Simulation summary

At the PBEsol on rescaled r²SCAN geometries level, a pair of substitutional ruthenium (replacing molybdenum) and interstitial oxygen atoms in molybdenum (Im-3m) (supercell, N_sites = 108) (remark: not checked against measurements; the interaction reaches far, so further shells and periodic images may matter) shows a binding energy (most stable structure identified, positive for attraction and negative for repulsion) of 0.237 eV. According to PBEsol on rescaled r²SCAN geometries, the B-N pair (interstitial B and interstitial N) in Ru (P63/mmc) (96-site supercell, 2.70 Å apart, sharing 2 host neighbours, B beside 6 Ru, N beside 6 Ru) (remark: not checked against measurements; may not be converged with the cell's size) has a pair binding energy (positive when binding is favorable) of -0.261 eV.